Compound & Symmetry & Case & Functional & Remark & Result \\
\hline
NiCuAl2 & P4/mmm & (110) surface, 6.2 Å film & LDA & - & DOS within ~0.2 eV of E$_F$ 0.414 states/eV per atom \\
ZrCuSiAs & P4/nmm & (100) slab, 9.1 Å film & r2SCAN & - & DOS within ~0.2 eV of E$_F$ 0.370 states/eV per atom \\
SrGa$_2$Al$_2$ & Imm2 & (010) slab, 4.5 Å film & PBEsol & - & DOS within ~0.2 eV of E$_F$ 0.601 states/eV per atom \\
MnP-type PdSi & - & (001) slab, 15.2 Å film & PBE & - & DOS within ~0.2 eV of E$_F$ 0.370 states/eV per atom \\
Ni$_2$In$_3$ & - & thin (0001)-oriented layer, about 11 Å thick & PBEsol+SOC & - & DOS within ~0.2 eV of E$_F$ 0.469 states/eV per atom \\
rock-salt LuBi & Fm-3m & (001) slab, 12.3 Å film & PBEsol & - & DOS within ~0.2 eV of E$_F$ 0.157 states/eV per atom \\
NbMoN$_2$ & P3m1 & (11-20) slab, 5.8 Å film & r2SCAN & - & DOS within ~0.2 eV of E$_F$ 0.603 states/eV per atom \\
CuSnS$_2$ & P4mm & isolated sheet, 3 layers & rev-vdW-DF2 & - & DOS within ~0.2 eV of E$_F$ 0.417 states/eV per atom \\
Ti$_2$N & I4$_1$/amd & (001) slab, 8.7 Å film & LDA & - & DOS within ~0.2 eV of E$_F$ 0.546 states/eV per atom \\
alpha-MnS & Fm-3m & (001) surface, 15.3 Å film & PBE & not the ground state & DOS within ~0.2 eV of E$_F$ 0.507 states/eV per atom; DOS spin polarization near E$_F$ 8.33 %; largest local magnetic moment (spin contribution) 4.115 μB \\
IrRh$_5$ & C2/m & (100) slab, 19.9 Å film & RPBE & - & DOS within ~0.2 eV of E$_F$ 1.433 states/eV per atom \\
fluorite-type Al2Cu & Fm-3m & (110) surface, 6.1 Å film & rev-vdW-DF2 & - & DOS within ~0.2 eV of E$_F$ 0.439 states/eV per atom \\
Cu & - & (111) slab, 4.2 Å film & r2SCAN & - & DOS within ~0.2 eV of E$_F$ 0.336 states/eV per atom \\
NbC & P6$_3$/mmc & (10-10) slab, 21.6 Å film & PBE & - & DOS within ~0.2 eV of E$_F$ 0.479 states/eV per atom \\
1T-PtSe$_2$ & - & isolated sheet, 4 layers & r2SCAN+SOC & doubtful & DOS within ~0.2 eV of E$_F$ 0.129 states/eV per atom \\
NiAl & - & (110) film, about 10 Å thick & RPBE & - & DOS within ~0.2 eV of E$_F$ 0.522 states/eV per atom \\